DFT results

formula  symmetry  system  theory  remark  result
monoclinic Ni3 Pt7  No. 12  -  r2SCAN  -  largest atomic magnetic moment 1.06 Bohr magnetons; saturation magnetization 0.40 T; absolute value of the spin polarization at EF 30 %; magnetic energy difference ΔE = E_other − EFM (lowest-energy other order) 27 meV per magnetic atom
rhombohedral Al3 Cu1 Ni3 Si1  No. 146  -  r2SCAN  -  calculated density 6.04 g/cm³; E_compound − E_competing phases 60 meV atom⁻¹; E_coh 4.65 eV/atom; density of states at the Fermi level 0.31 per eV per atom
monoclinic Cd2 Cu1 Ga1 S4  No. 3  start: HSE06  G0W0 from HSE06  -  minimum direct energy gap Eg from HSE06-based G₀W₀ 1.31 eV; minimum direct gap minus fundamental gap (G0W0 on HSE06) 0.00 eV
cubic N3 O1 Y4  No. 221  -  r2SCAN  -  surface energy of the most stable facet and termination 1.07 J/m^2
orthorhombic Cl4 Cs2 Ge1(120) surface  No. 18  -  r2SCAN+rVV10  perhaps lowered by a distortion  specific surface energy 0.20 J/m^2
orthorhombic Ag2 Ba1 S4 Si1  No. 23  -  r2SCAN+rVV10  -  atomic volume 22.6 Å³/atom
rhombohedral ordered Sn0.25Ge0.75Te  No. 160  -  HSEsol  -  computed band gap Eg 0.18 eV
trigonal Au1 Ba1 La1 Si2 Zn1  No. 156  -  r2SCAN  -  computed band gap Eg 0.00 eV
orthorhombic B1 C1 P1 Si1(071) surface  No. 25  -  r2SCAN+rVV10  may be polar  specific surface energy 3.05 J/m^2
trigonal O6 Sn1 Ti2  No. 150  -  r2SCAN  -  calculated density 5.32 g/cm³; E_compound − E_competing phases 30 meV atom⁻¹; E_coh 6.11 eV/atom
tetragonal Br1 Cd1 Cl2 Rb1  No. 127  -  r2SCAN+rVV10  -  net magnetization 0.00 μB/atom
As4O8  C2/c  -  r2SCAN+rVV10  -  modulus of rigidity 13 GPa; Young modulus 32 GPa